DFT results

Within DFT (PBEsol), PaRuSn [Pnma] is found to have a spin polarisation of the current, negative for the minority spin of 0.0 %.